Relaxed structures from a DFT study of N on O's site next to P on Si's site in ZrSiO4 (I41/amd)

They can include metastable forms, forms that only their symmetry keeps from distorting, and reference structures, such as a clean host or a free molecule. Many lattices were held, and may come from another functional. Learned potentials proposed many of the starting structures, and made any amorphous part.

A supercell with the defect (1 N, 119 O, 1 P, 29 Si and 30 Zr atoms, charge +1, net moment 1 μB), relaxed in HSE06:
180
Lattice="-9.9342 3.3114 -8.982 3.3114 9.9342 8.982 9.9342 -3.3114 -8.982" pbc="T T T"
O -0.006 0.432 -16.788
Si -0.003 1.651 -15.712
O -1.22 1.654 -14.63
O 1.216 1.655 -14.635
Zr -3.31 1.725 -14.202
O 3.318 -0.438 -13.801
O -0.003 3.751 -13.142
Zr 0.006 1.662 -12.721
O -4.527 1.678 -12.297
O -2.095 1.676 -12.298
O 2.096 1.652 -12.302
O 2.088 4.965 -11.643
Zr 6.631 -1.658 -11.218
Si -3.311 1.661 -11.217
Si 3.313 1.654 -11.223
Zr -0.007 4.963 -11.226
O -0.002 0.429 -10.812
O -6.624 2.871 -10.807
O 0.002 2.865 -10.808
O 3.316 0.435 -10.145
O -3.31 2.87 -10.132
O 3.311 2.872 -10.145
O 3.314 7.057 -10.145
Si 0 1.647 -9.731
Si 6.625 1.661 -9.731
Zr -3.313 4.971 -9.727
Zr 3.293 4.964 -9.722
O 5.416 -1.668 -9.294
O 7.844 -1.665 -9.296
O -5.406 4.966 -9.309
O -1.221 4.959 -9.31
O 1.211 4.959 -9.309
O 5.404 4.971 -9.319
O -1.219 1.642 -8.654
O 1.217 1.642 -8.653
O 5.41 1.664 -8.651
O 1.216 8.273 -8.654
Si 6.631 -1.661 -8.212
Zr -3.31 1.668 -8.225
Zr 3.312 1.654 -8.231
Si -6.623 4.966 -8.231
Si -0.006 4.955 -8.23
Zr 3.321 8.276 -8.238
O 3.32 -0.444 -7.811
O -3.309 3.754 -7.806
O 3.307 3.752 -7.812
O -3.306 6.189 -7.811
O 3.302 6.186 -7.812
O -6.623 3.749 -7.152
O -0.004 3.73 -7.158
O 6.631 3.759 -7.166
O -6.62 6.183 -7.153
O 6.631 6.189 -7.165
O 6.628 -0.431 -7.146
O -0.002 6.169 -7.149
Zr 0.002 8.271 -6.78
Zr 0.001 1.628 -6.745
Zr 6.623 1.676 -6.746
Si -3.309 4.973 -6.731
Si 3.308 4.969 -6.734
O 2.094 1.65 -6.318
O -4.524 1.655 -6.316
O -2.093 1.65 -6.318
O 4.53 1.658 -6.318
O 8.717 1.657 -6.32
O -4.515 8.277 -6.324
O -2.063 8.274 -6.284
O 2.067 8.274 -6.285
O 4.518 8.274 -6.323
O -4.524 4.972 -5.652
O -2.089 4.975 -5.654
O 2.088 4.971 -5.654
O 4.526 4.971 -5.658
O 8.716 4.968 -5.653
Si -3.308 1.653 -5.235
Si 3.312 1.655 -5.24
Si 9.933 1.656 -5.239
Zr 0 4.885 -5.24
Zr -6.622 4.966 -5.237
Zr 6.622 4.975 -5.24
Si -3.309 8.28 -5.237
Si 3.312 8.278 -5.237
O 0.001 0.417 -4.819
O 6.623 0.461 -4.819
O -0.001 2.839 -4.819
O 6.62 2.886 -4.824
O -6.625 7.059 -4.82
N 0.002 7.092 -4.766
O 6.627 7.065 -4.822
O -0.001 9.519 -4.703
O 3.312 0.44 -4.159
O -3.305 2.871 -4.158
O 3.309 2.872 -4.162
O 9.933 2.872 -4.161
O -3.31 7.067 -4.151
O 3.311 7.065 -4.152
O -3.322 9.494 -4.155
O 3.324 9.493 -4.156
Si 0.001 1.626 -3.734
Si 6.62 1.678 -3.737
Zr -3.315 4.959 -3.739
Zr 3.315 4.959 -3.74
Zr 9.935 4.965 -3.738
Si -6.637 8.275 -3.745
P 0 8.343 -3.714
Si 6.642 8.28 -3.742
O -1.218 4.948 -3.323
O 1.217 4.949 -3.324
O -5.404 4.968 -3.319
O 5.405 4.975 -3.322
O 7.839 4.971 -3.322
O -1.214 1.644 -2.655
O 1.218 1.645 -2.659
O 5.404 1.664 -2.661
O 7.836 1.663 -2.661
O -5.418 8.276 -2.663
O -1.187 8.32 -2.738
O 1.187 8.322 -2.738
O 5.421 8.278 -2.663
O 7.85 8.278 -2.656
Zr -3.371 8.282 -2.256
Zr 3.374 8.279 -2.257
Zr 3.311 1.656 -2.241
Si 0 4.973 -2.245
Si 6.623 4.971 -2.244
O 9.932 3.745 -1.827
O -3.312 3.751 -1.821
O 3.312 3.753 -1.828
O -3.304 6.191 -1.829
O 3.305 6.19 -1.829
O 9.937 6.182 -1.826
O -3.306 10.369 -1.827
O -0.001 3.763 -1.157
O 6.621 3.755 -1.164
O 0.001 6.214 -1.188
O 6.623 6.186 -1.162
O 0 10.358 -1.174
Si 3.308 4.97 -0.75
Si 9.935 4.962 -0.755
Zr 0.002 1.654 -0.743
Zr 0.001 8.282 -0.686
Zr 6.645 8.278 -0.734
Si -3.307 11.588 -0.748
O -2.095 8.282 -0.359
O 2.098 8.273 -0.36
O 2.093 1.657 -0.326
O 4.534 8.271 -0.336
O -2.09 4.977 0.328
O 2.091 4.969 0.328
O 4.526 4.969 0.328
O 8.72 4.965 0.329
O -4.525 11.587 0.33
O -2.09 11.588 0.331
Zr 6.616 4.966 0.744
Si -3.308 8.286 0.737
Si 3.31 8.267 0.736
Zr 0.001 4.956 0.752
O -0.002 2.868 1.173
O 0 7.067 1.169
O 6.636 7.056 1.177
O 0.002 9.488 1.171
O 3.306 7.053 1.816
O 3.304 9.482 1.816
O 9.938 7.067 1.871
Zr 3.311 4.961 2.243
Zr -3.308 11.593 2.245
Si 0.001 8.277 2.261
Si 6.63 8.276 2.253
O 1.215 4.965 2.662
O 1.22 8.274 3.329
O 5.409 8.276 3.325
O 7.846 8.279 3.335
Zr 3.314 8.266 3.742
O 3.311 6.178 4.158
O 0.003 10.371 4.825
Zr 6.619 8.287 5.244
O 2.096 8.271 5.661
O 4.53 8.27 5.661
Si 3.312 8.274 6.739
O 3.314 9.49 7.821
